DFT results

Experimentally, ZrO2 (monoclinic, P21/c) has a cohesive energy of 7.63 eV per atom (atomization enthalpy at 298 K, thermochemical cycle). Experimentally, ZrO2 (α, P21/c) has a density of 5.68 g/cm³. According to DFT (r2SCAN), ZrO2 (C2/m) has a density of 4.59 g/cm³, an energy above competing phases of 91 meV/atom and a cohesive energy of 7.44 eV/atom.
According to DFT (r2SCAN), Co2GeS4 (I-42m) has a volume of 20 Å³ per atom.